{"compound": "Al(acac)Cl adsorbed on Al/Cu-terminated θ-CuAl2(101)", "system": "acac: acetylacetonate", "method": "rev-vdW-DF2", "longest C-O bond length in the adsorbate [Å]": 1.48, "Al-Cl bond length of the adsorbed species [Å]": 2.12}